{"compound": "monocation [Ag(C2H3N3)2]⁺ in water solution", "system": "linear, singlet, ligand bound by 2 ring N, protonated at ring N ×2; ligand, in any protonation state: 1,2,4-triazole", "method": "B3LYP-D4/C-PCM with 12 explicit outer waters", "mean Ag–N_ring bond distance [Å]": 2.104, "number of hydrogen bonds donated to outer-sphere water molecules": 2, "count of accepted hydrogen bonds from outer-sphere water": 2}